Calculated properties

Crystal	Symmetry	Functional	Remark	Result
TiPtGa	P63/mmc	r²SCAN	-	atomic volume 15.3 Å^3/atom
Ac2TeSeF2	P4/nmm	r2SCAN with spin-orbit coupling	-	r²SCAN spin-splitting energy ΔE at the VBM 0.000 meV; Rashba spin-orbit coupling strength at the top of the valence band in r2SCAN 0.00 eV Å; CBM spin splitting (r2SCAN) 0.000 meV; Rashba parameter at the conduction band minimum (r2SCAN) 0.00 eV Å; valley splitting at the valence band maximum (r2SCAN) 0.000 meV
Al2CO	R-3m	r²SCAN	-	net magnetization 0.00 μ_B/atom
CeNi2Al5	Immm	r²SCAN	the magnetic order is undecided	absolute value of the spin polarization at EF 0.0 %